Task: estimate the DFT-PBEsol result for Cd2HgSe3 (#44).
Answer: G_Hill 15.03 GPa, aggregate Young's modulus Y (VRH) 41.10 GPa, VRH Poisson's ratio 0.368, polycrystalline longitudinal sound velocity 3.343 km s⁻¹, polycrystalline shear wave velocity 1.530 km s⁻¹ and Debye temperature from elastic constants 167.9 K

Task: estimate the MACE-MPA-0 (machine-learned potential) result for Cr3FeS4 (#121).
Answer: G_Hill 8.72 GPa, aggregate Young's modulus Y (VRH) 24.83 GPa, elastic constant C11 62.77 GPa, elastic constant C12 52.07 GPa, elastic constant C13 50.02 GPa and elastic constant C33 59.55 GPa

Q: What does EAM (force field) give for CoAu2Al2 (#139)?
A: The G_Hill is 28.73 GPa, the aggregate Young's modulus Y (VRH) is 79.40 GPa, the elastic constant C11 is 170.7 GPa, the elastic constant C12 is 86.39 GPa, the elastic constant C13 is 98.11 GPa and the elastic constant C33 is 117.3 GPa.

Task: estimate the MACE-MPA-0 (machine-learned potential) result for Co2IrNi (#123).
Answer: G_Hill 126.2 GPa, aggregate Young's modulus Y (VRH) 320.2 GPa, elastic constant C11 351.8 GPa, elastic constant C12 168.7 GPa, elastic constant C13 169.5 GPa and elastic constant C33 352.7 GPa

Task: estimate the MACE-MPA-0 (machine-learned potential) result for Hf2TaVGe2 (#71).
Answer: G_Hill 75.92 GPa, aggregate Young's modulus Y (VRH) 197.8 GPa, VRH Poisson's ratio 0.303, polycrystalline longitudinal sound velocity 4.789 km s⁻¹, polycrystalline shear wave velocity 2.546 km s⁻¹ and Debye temperature from elastic constants 327.2 K

Task: estimate the SevenNet-l3i5 (machine-learned potential) result for Sc2Ti2PSb (#107).
Answer: G_Hill 41.31 GPa, aggregate Young's modulus Y (VRH) 107.1 GPa, elastic constant C11 130.7 GPa, elastic constant C12 75.51 GPa, elastic constant C13 55.70 GPa and elastic constant C33 153.6 GPa

Q: What does SevenNet-0 (machine-learned potential) give for Rb4KH5 (R-3m)?
A: The G_Hill is 6.83 GPa, the aggregate Young's modulus Y (VRH) is 17.75 GPa, the elastic constant C11 is 23.71 GPa, the elastic constant C12 is 10.42 GPa, the elastic constant C13 is 10.48 GPa and the elastic constant C33 is 22.38 GPa.

Q: What does MACE-MPA-0 (machine-learned potential) give for La4O3 (#139)?
A: The G_Hill is 48.98 GPa, the aggregate Young's modulus Y (VRH) is 127.9 GPa, the elastic constant C11 is 184.6 GPa, the elastic constant C12 is 80.61 GPa, the elastic constant C13 is 76.34 GPa and the elastic constant C33 is 154.1 GPa.